Simulation summary

When SrSnTe2 (P-3m1) is calculated with r2SCAN, the density is 5.45 g/cm3, the E_hull (compound itself excluded from the hull) is 30 meV/atom and the cohesive energy is 3.52 eV per atom.

When ZrHfN2 (P63/mmc, hexagonal) is calculated with r2SCAN, the density is 10.45 g/cm3, the E_hull (compound itself excluded from the hull) is 61 meV/atom, the cohesive energy is 7.32 eV per atom and the DOS at EF is 0.15 per eV per atom.

We ran r2SCAN on Sn4RhLa5 (Cmcm, orthorhombic) and found that its shear modulus is 24 GPa and its Young's modulus of elasticity is 64 GPa.

When the (111) surface of Sc2WAl3 (P4/mmm) is calculated with r2SCAN, the work function φ is 4.0 eV.

We ran the study of doping limits (r²SCAN, against HSE06's band edges) on W3Mg2O8 (P63mc, hexagonal) and found that its p-type doping limit relative to the valence band maximum is 0.18 eV, its upper limit of the Fermi level under n-type doping, measured down from the CBM is 0.12 eV and its lesser of the p-type doping limit above EV and the n-type doping limit below EC is 0.12 eV.

When CsLa2CuSe4 (Cmcm) is calculated with HSE06, the calculated bandgap energy is 1.8 eV.

When K2CeY2Zr2O10 (I4/mmm) is calculated with r2SCAN, the shear modulus is 50 GPa and the Young's modulus of elasticity is 130 GPa.

We ran HSE06+D3 on Cs6As2Se7 (P-1, triclinic) and found that its volume is 37 A^3/atom.

When Al4Hg2GeSiAs8 (C2, monoclinic) is calculated with r²SCAN+rVV10, the net magnetic moment μ is 0.0 μB/atom.

We ran r2SCAN on bismuth(III) phosphate (I41/a, tetragonal) and found that its net magnetic moment μ is 0.0 μB/atom.

When CsBa4Nb13O22 (I4mm) is calculated with r2SCAN, the net magnetic moment μ is 0.0 μB/atom.

We ran r2SCAN on Co7Ge2 (C2/m, monoclinic) and found that its B0 is 192 GPa.

We ran r2SCAN on the (0001) surface of hexagonal pentatitanium trisilicide and found that its Ead (intact H2O, r2SCAN) is -0.99 eV.

We ran r2SCAN on SnFe3Ti2 (P-3m1, trigonal) and found that its calculated bandgap energy is 0.0 eV.

We ran HSE06+D3 on Sr3YbCl8 (Pm-3m) (no spin) and found that its calculated minimum direct band gap is 3.37 eV and its density is 3.72 g/cm3.

We ran r²SCAN+rVV10 on the (211) surface of BaO3 (P-421m, tetragonal) (remark: may be polar) and found that its surface formation energy is 0.9 J/m^2.

We ran r2SCAN on GeSi3C4 (I-42m, tetragonal) and found that its net magnetic moment μ is 0.0 μB/atom.

When β-BiCsS2 is calculated with the study of doping limits (r²SCAN, against HSE06's band edges), the upper limit of the Fermi level under n-type doping, measured down from the CBM is 0.43 eV.

When the (0001) surface of Zr4Cd2GaN2 (R3m) is calculated with r2SCAN, the surface formation energy is 0.9 J/m^2.

We ran r²SCAN+rVV10 on Cd2Mg2TeSe3 (C2, monoclinic) and found that its density is 4.61 g/cm3, its E_hull (compound itself excluded from the hull) is 49 meV/atom and its cohesive energy is 3.11 eV per atom.

When In3Pd2Tm3 (P-62m, hexagonal) is calculated with r2SCAN, the B0 is 85 GPa.

We ran r2SCAN on ThMgCu (P-62m) and found that its formation energy is -0.1 eV per atom.

We ran HSE06 on AlHg2CuSe4 (I-4, tetragonal) and found that its calculated bandgap energy is 0.9 eV.

We ran r2SCAN on La2HfZrTa2O12 (Pc) and found that its volume is 13 A^3/atom.